Calculated properties

With rev-vdW-DF2, we obtain for an ordered monolayer of the amine C10H6F17N (R-NH2 → RNH2*, R = 1H,1H,2H,2H-perfluorodecyl) on bare monoclinic ZrO2(-111) substrate (coverage 2.25 molecules nm⁻², 1 per surface cell) (remark: this kind of calculation missed its lab check) a monolayer height, measured from the uncoated surface's highest atom to the molecules' highest atom with H omitted of 8.9 angstrom. With rev-vdW-DF2, we obtain for an ordered monolayer of the phosphonic acid C8H19O3P (R-PO(OH)2 → RPO3* + H2, R = octyl) on unmodified aluminum (111) (coverage 4.15 molecules nm⁻², 2 per surface cell) (remark: this kind of calculation missed its lab check) a monolayer height, measured from the uncoated surface's highest atom to the molecules' highest atom with H omitted of 10.4 angstrom. With rev-vdW-DF2, we obtain for an ordered monolayer of the aminosilane C15H35NSi (O-H* + R-SiMe2(NMe2) → O-SiMe2R* + HNMe2, R = undecyl) on 4H-SiC(0001), with one OH on each top Si atom (3.05 molecules per nm², 1 per cell) (remark: this kind of calculation missed its lab check; on the hexagonally stacked one of this polytype's two terraces; the reference surface relaxed to a lower form) a monolayer height, measured from the uncoated surface's highest atom to the molecules' highest atom with H omitted of 11.2 angstrom. Calculations on an ordered monolayer of the aminosilane C10H17NSi (O-H* + R-SiMe2(NMe2) → O-SiMe2R* + HNMe2, R = phenyl) on hydroxylated α-Al2O3(1-102) with terminal and bridging OH densities of 4.1 and 4.1 nm⁻² respectively (coverage 2.74 molecules nm⁻², 2 per surface cell) with rev-vdW-DF2 (remark: this kind of calculation missed its lab check) yield a monolayer height, measured from the uncoated surface's highest atom to the molecules' highest atom with H omitted of 5.0 angstrom.